Computed values

| formula | symmetry | case | functional | electronic DOS in a window of about ±0.2 eV centered on the Fermi energy [states/eV per atom] |
|---|---|---|---|---|
| BaPdAlSi2 | I-4m2 | (100) facet, 8.6 Å film | DFT-LDA | 0.427 |
| (110)-oriented Pd<sub>3</sub>Se surface | Cmcm | 4.5 Å thick film | r²SCAN+SOC | 0.907 |